Simulation summary

Task: estimate the HSE06 result for SiAsH (R-3).
Answer: theoretical minimum vertical gap between the valence and conduction bands 3.07 eV

Task: estimate the HSE06 result for InAuP2S6 (P-31c).
Answer: theoretical minimum vertical gap between the valence and conduction bands 1.73 eV

Q: What does r²SCAN+U give for NiNa3O4 (P2/c)?
A: The theoretical minimum vertical gap between the valence and conduction bands is 0.74 eV.

Task: estimate the HSE06 result for AuAgS (C2/c).
Answer: theoretical minimum vertical gap between the valence and conduction bands 1.74 eV

Task: estimate the r²SCAN+U result for Cr3Lu5O12 (P1).
Answer: theoretical minimum vertical gap between the valence and conduction bands 2.66 eV

Q: What does PBE give for MgPb2F6 (Aea2)?
A: The theoretical minimum vertical gap between the valence and conduction bands is 4.73 eV.

Q: What does HSE06 give for PdSrKSb (Ama2)?
A: The theoretical minimum vertical gap between the valence and conduction bands is 0.76 eV.

Q: What does r²SCANh give for AlSbTe (Pmc21)?
A: The theoretical minimum vertical gap between the valence and conduction bands is 2.28 eV and the theoretical density is 4.35 g/cc.

Q: What does HSE06 give for WCdCa2O6 (P21/c)?
A: The theoretical minimum vertical gap between the valence and conduction bands is 4.50 eV.

Task: estimate the HSE06 result for In2RbSbO6 (P1).
Answer: theoretical minimum vertical gap between the valence and conduction bands 4.10 eV

Q: What does HSE06 give for PtSi4P2 (Cm)?
A: The theoretical minimum vertical gap between the valence and conduction bands is 1.33 eV, the theoretical density is 5.12 g/cc and the energy above the convex hull of competing phases is 28 meV/atom.

Q: What does HSE06 give for TiSr2BaS5 (I4/mcm)?
A: The theoretical minimum vertical gap between the valence and conduction bands is 2.07 eV.

Q: What does r²SCAN+U give for NiRbO2 (I-42d)?
A: The theoretical minimum vertical gap between the valence and conduction bands is 1.87 eV.

Task: estimate the HSE06 result for CoRbO2 (Cmce).
Answer: theoretical minimum vertical gap between the valence and conduction bands 1.28 eV

Task: estimate the r2SCAN result for CrCl2 (Pnnm).
Answer: theoretical minimum vertical gap between the valence and conduction bands 1.55 eV

Task: estimate the r²SCAN+U result for V11Rb6O28 (P1).
Answer: theoretical minimum vertical gap between the valence and conduction bands 0.64 eV